Computed values

* rutile TiO2 with 1 Y for Ti and 1 P for Ti in 16 formula units, lowest arrangement found, stress-free, space group P1: r2SCAN+rVV10 (remark: not checked against measurements; the rutile cell can't hold a distortion that may lower it) average Ti bond length 1.941 Å, shortest Ti bond length 1.727 Å, effective number of neighbours coordinating titanium 5.5, largest titanium shift from the ideal position 0.27 Å, average Y bond length 2.218 Å, shortest Y bond length 2.156 Å
* anatase TiO2 with 4 V for Ti and 1 Ti vacancy in 12 formula units, lowest arrangement found, stress-free, space group P1: r2SCAN+rVV10 (remark: not checked against measurements) average Ti bond length 1.941 Å, shortest Ti bond length 1.859 Å, effective number of neighbours coordinating titanium 5.9, largest titanium shift from the ideal position 0.11 Å, average V bond length 1.762 Å, shortest V bond length 1.622 Å
* rutile TiO$_2$ supercell (16 formula units) with 1 C substituting for Ti, stress-free, space group Cm: r2SCAN+rVV10 (remark: not checked against measurements) average Ti bond length 1.940 Å, shortest Ti bond length 1.757 Å, effective number of neighbours coordinating titanium 5.6, largest titanium shift from the ideal position 0.18 Å, average C bond length 1.290 Å, shortest C bond length 1.283 Å